We ran r²SCAN+U on orthorhombic MnCr2TaO8 [Cmmm] and found that its shear modulus μ is 114 GPa, its elastic modulus (E) is 293 GPa, its ν is 0.29, its crystallographic density Dx is 6.39 g/cm³, its bulk modulus is 225 GPa and its A^U is 1.7.
When hexagonal Mg4RhPdSi2 [P-6m2] is calculated with r²SCAN, the shear modulus μ is 64.1 GPa, the elastic modulus (E) is 157 GPa, the ν is 0.23, the crystallographic density Dx is 4.47 g/cm³, the bulk modulus is 89.9 GPa and the A^U is 0.27.
When CaCrSiO5 [C2/c] is calculated with r²SCAN+U, the shear modulus μ is 76.3 GPa, the elastic modulus (E) is 194 GPa, the ν is 0.27, the crystallographic density Dx is 3.77 g/cm³, the bulk modulus is 141 GPa and the A^U is 1.7.
When tetragonal Nb7Au [P4/mmm] is calculated with r²SCAN, the shear modulus μ is 47.6 GPa, the elastic modulus (E) is 131 GPa, the ν is 0.38, the crystallographic density Dx is 9.82 g/cm³, the bulk modulus is 182 GPa and the A^U is 0.24.
When cubic HfZr3N [Pm-3m] is calculated with r²SCAN, the shear modulus μ is 77.1 GPa, the elastic modulus (E) is 196 GPa, the ν is 0.27, the crystallographic density Dx is 8.23 g/cm³, the bulk modulus is 142 GPa and the A^U is 0.27.
In the lab, Ti2GeC (P63/mmc) shows a density of 5.64 g/cm³ (H-phase, hexagonal, X-ray) and a bulk modulus of 211 GPa (MAX phase). When MAX-phase Ti2GeC is calculated with r²SCAN, the shear modulus μ is 114 GPa, the elastic modulus (E) is 279 GPa, the ν is 0.22, the crystallographic density Dx is 5.63 g/cm³, the bulk modulus is 166 GPa and the A^U is 0.04.
We ran r²SCAN on orthorhombic BaLaBiO4 [Imma] and found that its shear modulus μ is 24.6 GPa, its elastic modulus (E) is 67.9 GPa, its ν is 0.38, its crystallographic density Dx is 6.51 g/cm³, its bulk modulus is 94.4 GPa and its A^U is 1.0.
When Mg2Ir3P [R-3m] is calculated with r²SCAN, the shear modulus μ is 87.5 GPa, the elastic modulus (E) is 229 GPa, the ν is 0.31, the crystallographic density Dx is 12 g/cm³, the bulk modulus is 198 GPa and the A^U is 0.57.
We ran r²SCAN on tetragonal Ca2Pd3GaSi4 [P-4m2] and found that its shear modulus μ is 36.8 GPa, its elastic modulus (E) is 99.1 GPa, its ν is 0.35, its crystallographic density Dx is 5.51 g/cm³, its bulk modulus is 107 GPa and its A^U is 0.23.
When NbFe4Zn [F-43m] is calculated with r²SCAN, the shear modulus μ is 90.9 GPa, the elastic modulus (E) is 229 GPa, the ν is 0.26, the crystallographic density Dx is 8.20 g/cm³, the bulk modulus is 161 GPa and the A^U is 0.19.
We ran r²SCAN on tetragonal Ti2Zn3 [I4/mmm] and found that its shear modulus μ is 68.5 GPa, its elastic modulus (E) is 171 GPa, its ν is 0.25, its crystallographic density Dx is 6.45 g/cm³, its bulk modulus is 113 GPa and its A^U is 0.87.
When tetragonal MnFe2Ru [I4/mmm] is calculated with r²SCAN, the shear modulus μ is 69.8 GPa, the elastic modulus (E) is 182 GPa, the ν is 0.31, the crystallographic density Dx is 8.69 g/cm³, the bulk modulus is 156 GPa and the A^U is 3.2.